First-principles data

Within HSE06, C3 Hf1 Nb2 [Immm] is found to have a lowest zone-center optical phonon frequency (negative if imaginary) of 164.2 cm-1. ordered Al₁.₅Ga₀.₅SbBi [Fmm2] (uniaxially strained by -3% along [010]) was studied in GGA-PBEsol, where its lowest zone-center optical phonon frequency (negative if imaginary) equals 44.20 cm-1.